DFT results

According to DFT (r2SCAN), a neutral Bi interstitial in ScZrBi in I4/mmm (30-atom cell, from the pure elements) has an energy of formation of 2.72 eV. At the SOGGA level, the orthorhombic Ir2RhAl8(001) surface in Immm (11.4 Å thick film) shows an average DOS within approximately ±0.2 eV of the Fermi level of 0.336 states/eV per atom. According to PET-OMat-S (machine-learned potential), Y4NbN5 in I4 has a formation energy per atom of -1.61 eV atom⁻¹. At the WC level, the orthorhombic NiSi2P3(100) surface in Imm2 (5.2 Å thick film) (remark: doubtful) shows a WF of 4.99 eV. According to HISS, the tetragonal SrPt2ZnGe(100) surface in I-4m2 (8.7 Å thick film) has a WF of 3.75 eV. At the sX-LDA level, a freestanding sheet of ScBr3 shows an IP of 8.21 eV. According to DFT-LDA, rutile MoO2 has a calculated band gap of 0.00 eV. At the DFT-LDA level, the (100) surface of RhNiCu2 in I-4m2 (3.6 Å film) shows a calculated band gap of 0.00 eV.